Calculated properties

ωB97X-D3(BJ) gives gas-phase ligand exchange between SiH₂Br₂ and BH₃ to form SiH₃Br and BH₂Br a Si-H distance (new bond, first product) of 1.48 Å, a BO_Mayer(Si–H) of the new bond in product 1 of 0.95, a q_Si (Hirshfeld, product 1) of 0.31 e, an interatomic distance R(B-Br) of the newly created bond in the second product of 1.89 Å, a second-product Mayer bond order for the newly created B–Br bond of 1.34 and a Hirshfeld charge of the boron atom in the second product of 0.15 e.
B3LYP-D4/C-PCM predicts that the second intermediate in the aqueous oxidation of the Si-H bond of SiH2(OH)-H by peracetic acid (3 further explicit waters, etchant at 1 mol/L, multistep oxidation; at this point: adduct) has a Si–H distance to the leaving group of 1.477 Å.
B3LYP-D4/C-PCM gives the first intermediate in the aqueous oxidation of the Si-H bond of SiH(SiH3)(OH)-H (a cluster model of silicon) by peracetic acid (3 further explicit waters, etchant at 1 mol/L, multistep oxidation; at this point: adduct) a Si–H distance to the leaving group of 1.547 Å.
B3LYP-D4/C-PCM gives the second transition state in the aqueous oxidation of the Si-H bond of SiH2(GeH3)-H (a cluster model of SiGe) by H2O2 with F⁻ (3 further explicit waters, etchant at 1 mol/L, its parts already together, multistep oxidation; at this point: H-O forms, Si-H breaks, O-O breaks and H transfer) a Si–H distance to the leaving group of 1.562 Å and a magnitude of the imaginary wavenumber of 698 cm^-1.
ωB97X-D3(BJ) predicts that the gas-phase reaction Hf(MeCp)2(CH3)2 + SiH(NH2)3 → HfH(MeCp)2(CH3) + Si(CH3)(NH2)3 (second reactant: a molecular model of a hydride on nitride; surface modeled: silicon nitride) has a length of the reacting Si–H bond in the second reactant of 1.49 Å, a Mayer bond order of the reacting Si-H bond in the second reactant of 0.95 and a q_Hirshfeld(Si) in reactant 2 of 0.42 e.
B3LYP-D4/C-PCM gives the second transition state in the aqueous cleavage of the Si-H bond of SiH(OH)2-H by F⁻ (3 further explicit waters, etchant at 1 mol/L, associative path; at this point: Si-H breaks) a Si–H distance to the leaving group of 2.429 Å and a magnitude of the imaginary wavenumber of 356 cm^-1.